Computed values

According to DFT (PBEsol), HfZr₂Rh₆Ga₃ (space group Immm, #71) (under 7.5 GPa pressure) (remark: without LO-TO splitting) has a highest optical phonon frequency at Γ of 240 cm^-1.